First-principles data

formula & symmetry & case & theory & remark & result \\
\hline
a-Al2O3/bixbyite In2O3(001) & - & O atom (bonded to 3 Al at 1.78 to 2.06 Å; 2.2 Å from the defect's centre; 5.4 Å into the amorphous Al2O3 from the interface) at interstitial H (charge +1; 4.2 Å into the amorphous Al2O3 from the interface) in a stack & PBEsol ΔSCF on HSE06 geometries & atoms' shifts narrowly missed their lab check; one small model of the interface; includes a wider rearrangement of the stack; includes this model's interface dipole & core-level O 1s binding-energy shift (relative to the mean line inside the bixbyite In2O3 without the defect) 1.43 eV; initial-state part of the O 1s shift (relative to the mean line inside the bixbyite In2O3 without the defect) 0.12 eV; final-state (screening) part of the O 1s shift (relative to the mean line inside the bixbyite In2O3 without the defect) 1.31 eV \\
P-4m2 Si3Ge doped with 1.5×10²¹ cm⁻³ Te (12.5% of the Ge sites) & - & ordered alloy, periodic array of neutral dopants, at the undoped r2SCAN lattice, no spin-orbit coupling & DFT-r2SCAN & not checked against measurements & folding-corrected band slope dE/dk at the Fermi surface relative to the undoped band's 0.93; band-unfolding weight on the Fermi surface 73 %; Te band character at EF 14 %; site-projected band weight at the Fermi surface (replaced atom, before doping) 4.3 % \\
(0001) graphite surface & - & one impact of a neutral 14 eV Ar atom, incident at 60° from the normal, on a line that passes 1.38 Å from C at the top and 1.31 Å from C at the top, slab at 0 K, at the moment of the greatest force on the projectile & r2SCAN molecular dynamics & one trajectory, not a mean & force on the bombarding species 7.3 eV/Å; d(projectile–nearest C) 2.19 Å; projectile position along the inward surface normal, with the highest host atom as zero -1.95 Å; E_kin of the projectile 10.39 eV \\
slab model of the orthorhombic Pca21 HfO2 (011) surface (free-standing, 8 cation layers) & - & polar axis c, with 3 × (O replaced by 2 F) on each face per 37 Å² cell & r2SCAN+rVV10 & not checked against measurements & effective CN in cation plane 1, counted from the surface toward which the polarization points 5.6; effective CN in cation plane 2, counted from the surface toward which the polarization points 7.1; effective CN in cation plane 3, counted from the surface toward which the polarization points 6.6; effective CN in cation plane 4, counted from the surface toward which the polarization points 6.5; effective CN in cation plane 5, counted from the surface toward which the polarization points 6.3; effective CN in cation plane 6, counted from the surface toward which the polarization points 6.3 \\
interstitial H in amorphous In-Ga-Zn oxide (In:Ga:Zn = 4:2:3) & - & 168-atom sample no. 4 & HSE06 (relaxed in HSE06) + transition-state theory with r2SCAN prefactors & a learned potential made the glass; the activation energy is too high, to judge by measurements & log₁₀(D / cm² s⁻¹) in charge state +1 at 100 °C -22.5; log₁₀(D / cm² s⁻¹) in charge state +1 at 200 °C -17.9; log₁₀(D / cm² s⁻¹) in charge state +1 at 300 °C -14.8; log₁₀(D / cm² s⁻¹) in charge state +1 at 400 °C -12.7 \\
W(CO)6(ads) on clean Co(0001) & - & coverage 1.19 per nm², intact & r2SCAN+rVV10 & at best metastable, as a reacted form is lower in r2SCAN+rVV10 & energy cost of deforming the surface to its adsorbed geometry 0.22 eV; adsorbate contribution to the deformation energy 2.87 eV; adsorbate-slab interaction energy, excluding deformation energies -5.71 eV; E_ads,nl (nonlocal dispersion part of the adsorption energy) -0.98 eV \\
I adlayer on the mixed N/Ti-terminated TiN(100) surface & - & 1.07 nm² cell & RPBE//rev-vdW-DF2 & not checked against measurements & mean formation energy per adsorbate at 6.5 per nm², against I2(g) -0.83 eV; mean formation energy per adsorbate at 7.5 per nm², against I2(g) -0.68 eV; mean formation energy per adsorbate at 8.4 per nm², against I2(g) -0.50 eV \\
2H-WS2 & - & yttrium incorporated on the tungsten sublattice (YW) & r2SCAN+rVV10 & this charge state isn't settled & Bader charge of the Y atom in charge state 0 1.75 e; Bader charge of the Y atom in charge state -1 1.72 e \\
InGaZnO4 in the amorphous phase & - & Zn atom (bonded to 4 O; 3.31 Å from the defect) at an O vacancy (charge 0; the missing O was bonded to 2 Ga and 1 Zn; nearest metals In at 2.1 Å, Zn at 2.1 Å, Ga at 2.2 Å, Ga at 2.9 Å and In at 3.2 Å) & DFT-r2SCAN & not checked against measurements; a learned potential made the glass; with the core hole its sign may differ & initial-state chemical shift of the Zn 1s binding energy from its mean in the defect-free film 0.10 eV; ΔEB(Zn 1s, initial state) with respect to the same site in the defect-free cell 0.14 eV \\
(2×1)-reconstructed Si(100) carrying one H on every dimer atom & - & etch step (*Si)2(*SiH)SiH + HF(g) + HF(g) → (*Si)2(*SiH)SiF + HF(g) + H2(g) (HF replacing H, with a second HF as the proton's relay), 1.18 nm² cell & HSE06-D3(BJ)//r2SCAN+rVV10 & r2SCAN+rVV10 missed its lab check on barriers & Ea from the adsorbed state 1.33 eV; ETS − E_separated reactants 0.86 eV; reverse reaction barrier with the products still adsorbed 2.09 eV \\
aqueous conversion of [CoCl(OH)(H2O)3] (trigonal bipyramidal, quartet) to [CoCl(OH)(H2O)2] (tetrahedral, quartet) & - & balanced by liquid water & PBE0-D3(BJ)/SMD//B3LYP-D4 with no outer waters & not checked against measurements & ΔG° at 25 °C -6.2 kJ mol⁻¹ \\
alpha-Al2O3 & R-3c & interstitial iron (Fe(i)), charge +3, spin 1/2, about Ci symmetry, nucleus: Fe with 6 O at 1.88 to 1.89 Å and 2 Al at 2.27 Å, part of the defect and with the most spin & PBEsol on HSE06 geometries & - & atomic spin population (Voronoi partitioning) 0.891 electrons \\
breaking of the Si-O bond in a cluster model of SiO2, Si(OSiH3)2F-OSiH3, on reaction with H2PO4⁻ in the aqueous phase & - & 3 further explicit waters, etchant at 1 mol/L, associative path & ωB97M-V/SMD//B3LYP-D4 & this method missed its lab check; the change with temperature is unreliable & Gibbs free energy barrier at 80 °C (largest rise from the reactants or any preceding minimum) 54.1 kJ mol⁻¹; lg(k/s⁻¹) per bond from Eyring theory at 80 °C and c(etchant) = 1 mol/L 4.9; Gibbs free energy barrier at 160 °C (largest rise from the reactants or any preceding minimum) 70.7 kJ mol⁻¹; lg(k/s⁻¹) per bond from Eyring theory at 160 °C and c(etchant) = 1 mol/L 4.4 \\
formation of Al(N(CH3)2)3F* and TaF4* from Al(N(CH3)2)3* and TaF5* on the Al termination of Al3Ta(110) & - & - & optB88-vdW//rev-vdW-DF2 & the same calculation in rev-vdW-DF2 missed its lab check; the barrier may be too low, as DFT didn't follow the whole path & activation barrier with respect to the separately adsorbed reactants 0.74 eV \\
the gas-phase dissociative electron attachment e⁻ + BEtCl → BCl⁻ + C2H5 & - & - & r2SCAN-D4//ωB97X-D3(BJ) & not checked against measurements & thermochemical threshold at 0 K 2.61 eV \\
gas-phase reaction Pt(CH3)2(cod) → Pt(CH3)2 + cod & - & cod: 1,5-cyclooctadiene & a collision-limit estimate on PBE0-D3(BJ) with Lindemann falloff & not checked against measurements & upper-limit log10 k (k in s⁻¹) at 300 °C with 100 Pa of N2 as bath gas -1.1 \\
ferroelectric LiTaO3 & R3c & Si on Ta's site & r2SCAN with HSE06 band edges & this method missed its lab check & highest stable defect charge state 3 e; lowest stable charge state q -1 e \\
amorphous gallium zinc oxide (Ga:Zn = 5:1 in atomic ratio) with interstitial oxygen & - & at a site where it rests at charge 0 as a peroxide ion, with O bonded to Ga at 1.87 Å, and O bonded to Ga at 1.87 Å, Ga at 2.11 Å & DD-PBE0 & a learned potential made the glass; not checked against measurements, and a related check on crystals missed; one site in one model; includes a lasting rearrangement of the glass & charge-state transition level (0/-2) under the CBM 2.41 eV; charge-state transition level (0/-2) referenced to the VBM 2.54 eV \\
polar orthorhombic (Pca21) HfO2 with In on 6.25% of the cation sites and compensating vacancies on 1.56% of the O sites & - & (111) film at +2% biaxial strain, one quasi-random Hf30In2O63 cell, single domain, axis 1 the long one and 3 along the polarization as counted from fluorite & DFT-PBEsol & not checked against measurements & substrate-clamped piezoelectric constant d33,f in the out-of-plane direction -0.58 pm/V \\
reaction SiClBrI2(g) + e⁻ → SiClBrI⁻(g) + I(g) & - & - & PBE0-D3(BJ)//ωB97X-D3(BJ) & not checked against measurements & thermochemical threshold at 0 K -0.08 eV \\
the aqueous cleavage of the Ga-As bond of Ga(OH)2(H2O)-AsH2 (a cluster model of GaAs) by acid hydrolysis with H3O⁺ & - & no further explicit waters, etchant at 1 mol/L, hydrolysis & r2SCAN-D4/SMD//B3LYP-D4 & this method missed its lab check; the metal has fewer neighbors than in many solids, so may react far more easily than its film; the metal may hold too few waters; with so few waters the separated reactants lie too high, so the etchant seems too reactive; ωB97M-V's barriers on metals are below measured ones & Gibbs free energy barrier at 25 °C (largest rise from the reactants or any preceding minimum) 66.3 kJ mol⁻¹; lg(k/s⁻¹) per bond from Eyring theory at 25 °C and c(etchant) = 1 mol/L 1.2 \\
thermal ALD of NiSi on Ni/Si-terminated NiSi(111) from Ni(PF3)4, then SiH4 & - & doses: 10 Pa for 2 s then 100 Pa for 10 s, with 5 s purges & a mean-field microkinetic model on optB88-vdW//rev-vdW-DF2 (worse than guessing on published processes) & this model missed its lab check; no growth of NiSi; that may be false, as this functional puts deposition too far uphill & net Ni gain per ALD cycle at a substrate temperature of 200 °C 0.00 atoms/nm²; net Si gain per ALD cycle at a substrate temperature of 200 °C 0.00 atoms/nm²; net Ni gain per ALD cycle at a substrate temperature of 300 °C 0.00 atoms/nm²; net Si gain per ALD cycle at a substrate temperature of 300 °C 0.00 atoms/nm²; net Ni gain per ALD cycle at a substrate temperature of 400 °C 0.00 atoms/nm²; net Si gain per ALD cycle at a substrate temperature of 400 °C 0.0050 atoms/nm² \\
gaseous Al(OAc) & - & name: (acetato)aluminium & binary-encounter-Bethe (BEB) theory on Hartree-Fock orbitals with an ωB97M-V threshold & not checked against measurements & electron-impact TICS at 10 eV 0.556 Å²; electron-impact TICS at 12 eV 1.16 Å²; electron-impact TICS at 15 eV 2.00 Å²; electron-impact TICS at 20 eV 3.78 Å²; electron-impact TICS at 30 eV 6.65 Å²; electron-impact TICS at 50 eV 9.04 Å² \\
reaction Ru(EtCp)2(g) + 28 N2O(g) → Ru(s) + 14 CO2(g) + 9 H2(g) + 28 N2(g) & - & - & optB88-vdW//rev-vdW-DF2 & this method missed its lab check, putting depositions too far uphill & ΔE_rxn (electronic) -64.83 eV; reaction free energy at 200 °C with each gas at 1 bar -82.42 eV; reaction free energy at 300 °C with each gas at 1 bar -85.49 eV; reaction free energy at 400 °C with each gas at 1 bar -88.63 eV \\
amorphous SiO2 & - & one He atom & PBE0-D3(BJ) on r2SCAN+rVV10 geometries & not checked against measurements; a learned potential made the glass & median over 5 cells of the minimum solution energy (relative to the free gas, negative if bound) -0.05 eV \\
thermal ALD of Mo on Mo(321) from MoO2Cl2, then O2, then H2 & - & doses: 10 Pa for 2 s then 100 Pa for 10 s then 100 Pa for 10 s, with 5 s purges & a mean-field microkinetic model on rev-vdW-DF2 (worse than guessing on published processes) & this model missed its lab check; every site acts as a step edge in the model; saturation is unsure, as dense layers rebuild the surface; no growth of Mo, with solid MoO2 favoured; that may be false, as this functional puts deposition too far uphill & net Mo gain per ALD cycle at a substrate temperature of 100 °C 0.00 atoms/nm²; net Mo gain per ALD cycle at a substrate temperature of 200 °C 0.00 atoms/nm²; net Mo gain per ALD cycle at a substrate temperature of 300 °C 0.00 atoms/nm²; net Mo gain per ALD cycle at a substrate temperature of 400 °C 0.00 atoms/nm² \\
slab model of the orthorhombic Pca21 ZrO2 (101) surface (free-standing, 8 cation layers) & - & polar axis c, in-plane lattice relaxed, with areas as cut, with 1 × (OH⁻ added on the positive face and H⁺ added on the negative face) per 37 Å² cell & PBEsol on r2SCAN+rVV10 geometries & not checked against measurements; rough, as the bare film leaves this phase & formation energy per pair of surface charges from the clean film and H2O (negative when energetically favoured) -2.835 eV \\
surface decomposition of RuF5* to RuF4* + F* on the Al termination of RuAl(100) & - & - & harmonic transition-state theory on optB88-vdW//rev-vdW-DF2 & the same calculation in rev-vdW-DF2 missed its lab check on barriers; it probably has a faster way to split & log10 of the forward rate constant in s⁻¹ at 200 °C 7.1; log10 of the forward rate constant in s⁻¹ at 300 °C 8.3; log10 of the forward rate constant in s⁻¹ at 400 °C 9.1; log10 of the reverse rate coefficient in s⁻¹ per surface site at 300 °C, for unit coverages of the reacting species -8.8; reactive sticking coefficient at 300 °C (log10) 0.0 \\
single gas-phase pair of neutral Mg and Os atoms & - & lowest electronic state found & scalar-relativistic r2SCAN & - & E(HOMO) at a distance of 0.6 Å -5.00 eV; E(HOMO) at a distance of 0.7 Å -4.64 eV; E(HOMO) at a distance of 0.8 Å -4.60 eV; E(HOMO) at a distance of 0.9 Å -3.71 eV; E(HOMO) at a distance of 1 Å -3.85 eV; E(HOMO) at a distance of 1.1 Å -4.18 eV \\
As dangling bond (backed by one Al, one Ga and one In) near the interface of Al2O3 on As-terminated In0.5Ga0.5As(001) & - & 1.0 Å into the In0.5Ga0.5As from interface 2, the lower As-terminated (001) face of In0.5Ga0.5As against Al2O3, total charge +1, reaction: As-H + H on an anion → bare As + H2 & DFT-r2SCAN & one path at one site in one model; the bonds that change differ from those named; an end point may not be fully relaxed; more than one step, with one saddle converged; the path dips below its start; only H's modes are counted, with one too many at the saddle; not checked against measurements & ΔZPE of the forward barrier for H -0.126 eV; ZPE correction to the forward barrier (D) -0.089 eV; ΔE_ZPE,rev (H) 0.000 eV; zero-point energy correction to the reverse barrier for deuterium 0.000 eV; zero-point vibrational energy (ZPVE) correction to the energy of reaction, with H -0.126 eV; ZPE correction to the reaction energy (D) -0.089 eV \\
single Ta atom on freestanding 1H-WS2 monolayer with two adjacent S column vacancies (four S atoms missing) & - & - & RPBE on r2SCAN+rVV10 geometries & the same calculation in r2SCAN+rVV10 missed its lab check & binding energy at the most stable site, relative to the free atom (positive = bound) 5.78 eV; energy at the penetration transition state, referenced to the free atom -3.06 eV; ΔE at the most stable site, relative to an adatom on the defect-free sheet -4.23 eV; transition-state energy for passing through the sheet, relative to an adatom on the pristine sheet -1.52 eV \\
the Σ3 (552)/(112)[1-10] asymmetric tilt grain boundary in bcc Ta & - & - & RPBE & not checked against measurements; may depend on the cell's size & work of separation per unit area 3.91 J/m2 \\